Simulation summary

* Sn₂Cu₂Y₂Se₅S in No. 1: BEEF-vdW (remark: doubtful: the cells may differ in a second way, such as a distortion that only some of them made, so their differences needn't come from the stated change) energy of mixing ΔE_mix (reference states: YCuSnS₃ and YCuSnSe₃, both in space group Ama2) 1.501 meV atom⁻¹